Computed values

HSE06 gives Pb₂Si₇C (space group R3m, no. 160) (at the lattice parameters of Sn₂Si₇C) a calculated band gap E_g of 0.00 eV.
HSE06 gives Cu₂SnSb (space group P6̄m2, no. 187) (at the lattice parameters of Ni₂SnSb) a calculated band gap E_g of 0.00 eV.